ordered ScTe0.25Se0.75 (Pmmm), neutral vacant selenium site (Va_Se) (site 1 of 2), 32 atoms per supercell
functional: GGA-PBEsol
DOS near E_F (about ±0.4 eV): 0.664 states/eV per atom

CaYAuAg (F-43m), neutral silver on the gold site (Ag_Au), relative to the pure elements, supercell of 32 atoms
functional: BLYP
remark: doubtful: it includes the strain energy of another functional's geometry
defect formation enthalpy ΔH_f: 1.16 eV

LaPtAs (I41md), (110) surface, 8.9 Å film
functional: HSE
calculated lowest direct bandgap: 0.428 eV

Pt3AgAuCu2 (P1)
functional: r²SCAN
crystal density: 16.26 g/cm³
mean nearest-neighbor separation: 2.648 angstrom
mean separation ⟨d⟩ between silver and its 12 closest neighbors: 2.789 angstrom
mean separation ⟨d⟩ between gold and its 12 closest neighbors: 2.790 angstrom

MgTiCuIn (P4mm), (110) face, 6.4 Å slab
functional: r²SCAN
E_vac − E_F: 3.97 eV

Eu4Zn7CuGa8 (I-42m)
functional: r²SCAN
remark: not the ground state
magnetic moment per atom: 1.39 μB per atom

thortveitite-type Sc2Ge2O7 (C2/m), lithium substituting for germanium (Li_Ge), 25% Li-doped
functional: HSE
calculated widest band gap in the vicinity of the Fermi level: 2.995 eV
calculated E_LUMO − E_HOMO: 2.754 eV
total spin magnetic moment of the cell: 3 Bohr magnetons
max. atomic spin moment m_s: 0.860 Bohr magnetons

PtAg2 (P2/m), (100) face, 6.9 Å slab
functional: GGA-PBEsol
DOS near E_F (about ±0.2 eV): 0.428 states/eV per atom

FeCo3 (I4/mmm), neutral oxygen interstitial (O_i), 32 atoms per supercell
functional: GGA-PBEsol
remark: doubtful
total spin magnetic moment of the cell: 56.55 Bohr magnetons

IrPTe (P213), (001) face, 15.1 Å slab
functional: HISS
calculated lowest direct bandgap: 1.216 eV

LiScI4 (C2/m), isolated sheet, 1L
functional: sX-LDA
calculated lowest direct bandgap: 2.373 eV

Cd3Hg2S2Te3 (R3m)
functional: Stillinger-Weber (force field)
wavenumber of the lowest-lying optical phonon at the Brillouin zone centre (negative if imaginary): 28.20 cm^-1

LaScCu4 (P6/mmm), neutral H interstitial, 24-atom cell
functional: BEEF-vdW
DOS near E_F (about ±0.4 eV): 0.728 states/eV per atom

La2Cu4Ge3As (P4mm), bismuth substituting for germanium (Bi_Ge) (site 1 of 3), substitution level 1/9
functional: r²SCAN+SOC
DOS near E_F (about ±0.4 eV): 0.270 states/eV per atom

Nb2Al3 (Fdd2)
functional: LDA
DOS near E_F (about ±0.4 eV): 0.557 states/eV per atom

RbCaCO3F (P-6m2), (11-20) surface, 5.1 Å film
functional: HSE12
calculated lowest direct bandgap: 5.792 eV